{"formula": "amorphous SiO2 with a methylated surface, used as a model of SiOCH, having 2.8 Si-CH3 and 1.4 OH per square nanometer", "case": "reaction O-[C3H9Si]* + Si2Cl6 → O-Si(SiCl3)Cl2* + [C3H9Si]Cl at a full inhibitor layer of (dimethylamino)trimethylsilane (bound by SiMe3(NMe2) + H* → SiC3H9* + C2H7N; 0.7 per nm²), 1.45 nm² cell", "xc": "rev-vdW-DF2//r²SCAN+rVV10", "remark": "not checked against measurements; one patch of a glass that a learned potential made; the slab may have a lower form", "reaction energy (from the separated reactants to the adsorbed products) [eV]": -0.47, "reaction energy (from the separated reactants to the separated products) [eV]": -0.31}
{"formula": "a free-standing (111) film of 3 cation layers cut from polar orthorhombic (Pca21) HfO2", "case": "polar axis c, with 4 H2O taken up on each face per 45 Å² cell", "xc": "HSE06 on r²SCAN+rVV10 geometries", "remark": "the same calculation in r2SCAN+rVV10 missed its lab check; includes the effect of the field from its faces' net charge", "energy change from the bare film (per H2O taken up, negative if favorable) [eV]": -1.009}
{"formula": "Zr(NEtMe)4 adsorbed on Si(111), with one CH3 on each top Si atom", "case": "coverage 0.65 per nm², intact", "xc": "r²SCAN+rVV10", "deformation energy of the surface [eV]": 0.01, "deformation energy of the adsorbate [eV]": 0.03, "interaction energy of the deformed adsorbate and surface [eV]": -0.68, "nonlocal dispersion term of the adsorption energy [eV]": -0.53}
{"formula": "amorphous InGaZnO4", "case": "Zn atom (with a share of the trapped electrons; neighbours O at 1.96, 1.99 and 2.11 Å; nearest metal Ga at 2.46 Å; 3.58 Å from the defect) at interstitial H (charge -1; as a hydroxyl; nearest metals In at 2.6 Å, Zn at 2.6 Å, Ga at 2.7 Å, In at 2.7 Å and In at 2.7 Å)", "xc": "HSE06 on r²SCAN geometries", "remark": "such values missed their lab check; a learned potential made the glass; metals trap two of the electrons, and in HSE06 such forms are almost never as stable as charge +1", "quadrupole coupling C_Q of ⁶⁷Zn [MHz]": 18.4, "field-gradient asymmetry η": 0.20}
{"formula": "the reaction CH3C(C)C(CH)CH2* → CH3C(C)C(C)CH2* + H* on Ru(10-15)", "xc": "harmonic transition-state theory on r²SCAN+rVV10//rev-vdW-DF2", "remark": "the same calculation in rev-vdW-DF2 missed its lab check on barriers", "log10 of the backward rate constant in s⁻¹ (300 °C, per site at unit coverages)": 5.2}
{"formula": "amorphous Al2O3 with 7.2 OH per nm²", "case": "tricarbonyl(trimethylenemethane)ruthenium adsorbed on a full inhibitor layer of bis(dimethylamino)dimethylsilane (bound by SiMe2(NMe2)2 + H* → SiC4H12N* + C2H7N; 1.8 per nm²), less one molecule per cell,, 1.11 nm² cell, gas at 10 Pa", "xc": "transition-state theory on r²SCAN+rVV10", "remark": "not checked against measurements; one patch of a glass that a learned potential made; the slab has a lower form; with estimated vibrations", "log10 of the equilibrium fractional coverage by the intact molecule, ignoring reactions (250 °C)": -6.7}
{"formula": "substitution of C6H12NO4⁻ for H2O in aqueous [Al(H2O)6]³⁺ to form [Al(C6H13NO4)(OH)(H2O)4]²⁺", "case": "ligand, in any protonation state: bicinate", "xc": "PBE0-D3(BJ)/SMD//B3LYP-D4 with no outer waters", "remark": "the same calculation in ωB97M-V/SMD missed its lab check; the method's mean absolute error on like measurements is 8.8 log units", "log10 of the binding constant at 25 °C": 20.2}